Calculated properties

r2SCAN meta-GGA gives BaLaReN$_4$ (P2$_1$/m, no. 11) an occupation n_5d per Re atom of 4.3, a barycentre of the filled part of the Re 5d band referenced to the valence band edge E$_v$ of -3.82 eV, an occupation n_2p per N atom of 4.1 and a barycentre of the filled part of the N 2p band referenced to the valence band edge E$_v$ of -1.87 eV.
r²SCAN+rVV10 predicts that C11H8N3NiS4 (P-1) has an occupation n_1s per H atom of 0.6, a barycentre of the filled part of the H 1s band referenced to the valence band edge E$_v$ of -7.40 eV, an occupation n_3p per S atom of 4.2 and a barycentre of the filled part of the S 3p band referenced to the valence band edge E$_v$ of -3.39 eV.
r2SCAN meta-GGA gives Sc$_6$Mg$_5$Bi (Cmmm, no. 65) an occupation n_3d per Sc atom of 2.1, a DOS-weighted average of E − E$_F$ over occupied Sc 3d states of -1.07 eV, an occupation n_6s per Bi atom of 1.7, a DOS-weighted average of E − E$_F$ over occupied Bi 6s states of -11.71 eV, an occupation n_6p per Bi atom of 4.1 and a DOS-weighted average of E − E$_F$ over occupied Bi 6p states of -3.42 eV.
r2SCAN meta-GGA gives ThTl$_3$ (Pm-3m, no. 221) an occupation n_6d per Th atom of 2.9, a DOS-weighted average of E − E$_F$ over occupied Th 6d states of -2.31 eV, an occupation n_5f per Th atom of 0.4, a DOS-weighted average of E − E$_F$ over occupied Th 5f states of -1.20 eV, an occupation n_6s per Tl atom of 1.3 and a DOS-weighted average of E − E$_F$ over occupied Tl 6s states of -6.37 eV.
r2SCAN meta-GGA predicts that NbPt$_5$Zn (P4/mmm, no. 123) has an occupation n_4d per Nb atom of 4.0, a DOS-weighted average of E − E$_F$ over occupied Nb 4d states of -3.72 eV, an occupation n_5d per Pt atom of 9.0, a DOS-weighted average of E − E$_F$ over occupied Pt 5d states of -3.39 eV, an occupation n_3d per Zn atom of 9.9 and a DOS-weighted average of E − E$_F$ over occupied Zn 3d states of -6.94 eV.
r2SCAN meta-GGA gives MgTi2Rh5B2 (P4/mbm) an occupation n_3d per Ti atom of 2.7, a DOS-weighted average of E − E$_F$ over occupied Ti 3d states of -2.41 eV, an occupation n_4d per Rh atom of 8.3, a DOS-weighted average of E − E$_F$ over occupied Rh 4d states of -3.45 eV, an occupation n_2p per B atom of 2.5 and a DOS-weighted average of E − E$_F$ over occupied B 2p states of -4.90 eV.
r2SCAN meta-GGA gives Mg$_2$InGa$_6$ (Immm, no. 71) an occupation n_4p per Ga atom of 2.4 and a DOS-weighted average of E − E$_F$ over occupied Ga 4p states of -3.40 eV.
r2SCAN meta-GGA predicts that La$_3$NiGa$_3$Sn$_2$ (P-62m, no. 189) has an occupation n_4s per Ga atom of 1.2, a DOS-weighted average of E − E$_F$ over occupied Ga 4s states of -6.14 eV, an occupation n_4p per Ga atom of 2.0, a DOS-weighted average of E − E$_F$ over occupied Ga 4p states of -2.82 eV, an occupation n_5s per Sn atom of 1.3 and a DOS-weighted average of E − E$_F$ over occupied Sn 5s states of -7.23 eV.
r2SCAN meta-GGA predicts that NbMnNiIr (Pmmm, no. 47) has an occupation n_5d per Ir atom of 8.0 and a DOS-weighted average of E − E$_F$ over occupied Ir 5d states of -3.56 eV.
r²SCAN+rVV10 predicts that C20H16Cl2O4S2 (P-1) has an occupation n_2p per C atom of 2.9, a barycentre of the filled part of the C 2p band referenced to the valence band edge E$_v$ of -4.45 eV, an occupation n_1s per H atom of 0.7, a barycentre of the filled part of the H 1s band referenced to the valence band edge E$_v$ of -5.23 eV, an occupation n_2p per O atom of 4.8 and a barycentre of the filled part of the O 2p band referenced to the valence band edge E$_v$ of -2.97 eV.
r2SCAN meta-GGA predicts that Sr$_2$Zn$_3$ (Cmce, no. 64) has an occupation n_3d per Zn atom of 10 and a DOS-weighted average of E − E$_F$ over occupied Zn 3d states of -7.25 eV.
r2SCAN meta-GGA predicts that La$_4$Ir$_3$ (R-3m, no. 166) has an occupation n_5d per La atom of 2.1, a DOS-weighted average of E − E$_F$ over occupied La 5d states of -2.65 eV, an occupation n_4f per La atom of 0.2, a DOS-weighted average of E − E$_F$ over occupied La 4f states of -2.19 eV, an occupation n_5d per Ir atom of 8.0 and a DOS-weighted average of E − E$_F$ over occupied Ir 5d states of -2.49 eV.
r2SCAN meta-GGA predicts that Pd$_{12}$Bi$_3$Sb (P4/mmm, no. 123) has an occupation n_4d per Pd atom of 9.3, a DOS-weighted average of E − E$_F$ over occupied Pd 4d states of -2.97 eV, an occupation n_6s per Bi atom of 1.7, a DOS-weighted average of E − E$_F$ over occupied Bi 6s states of -11.53 eV, an occupation n_6p per Bi atom of 3.0 and a DOS-weighted average of E − E$_F$ over occupied Bi 6p states of -4.67 eV.
r2SCAN meta-GGA predicts that Cs$_2$ThO$_3$ (C2/m, no. 12) has an occupation n_5p per Cs atom of 5.9, a barycentre of the filled part of the Cs 5p band referenced to the valence band edge E$_v$ of -7.77 eV, an occupation n_6d per Th atom of 1.5, a barycentre of the filled part of the Th 6d band referenced to the valence band edge E$_v$ of -1.82 eV, an occupation n_5f per Th atom of 0.7 and a barycentre of the filled part of the Th 5f band referenced to the valence band edge E$_v$ of -0.83 eV.
r2SCAN meta-GGA gives HfMn4P2 (P42/mnm) an occupation n_5d per Hf atom of 3.3, a DOS-weighted average of E − E$_F$ over occupied Hf 5d states of -3.19 eV, an occupation n_3d per Mn atom of 5.9, a DOS-weighted average of E − E$_F$ over occupied Mn 3d states of -2.55 eV, an occupation n_3p per P atom of 3.8 and a DOS-weighted average of E − E$_F$ over occupied P 3p states of -5.40 eV.
r²SCAN+U+rVV10 predicts that Tl$_6$Fe$_3$Br$_{14}$ (P1, no. 1) has an occupation n_6s per Tl atom of 2.0, a barycentre of the filled part of the Tl 6s band referenced to the valence band edge E$_v$ of -3.47 eV, an occupation n_6p per Tl atom of 0.9, an occupation n_3d per Fe atom of 6.0, a barycentre of the filled part of the Fe 3d band referenced to the valence band edge E$_v$ of -5.29 eV and an occupation n_4p per Br atom of 5.4.